1. beta-Si3N4 (P63/m), vacancy of Si next to interstitial O, charge -3, spin 1/2, about Cs symmetry, nucleus: Si with 4 N at 1.62 to 1.79 Å, 4.82 Å from the atom with the most spin: DD-PBE0 on HSE06 geometries Voronoi atomic spin population ρ 0.001 electrons